Simulation summary

Crystal & Case & Method & Remark & Quadrupole coupling C_Q of ⁶⁷Zn [MHz] & Field-gradient asymmetry η \\
\hline
amorphous InGaZnO4 (cooled at 3 K/ps) & Zn atom (bonded to 4 O at 1.94 to 2.01 Å), defect-free, quenched sample 3 & r2SCAN meta-GGA & such values missed their lab check; a learned potential made the glass & 15.7 & 0.71 \\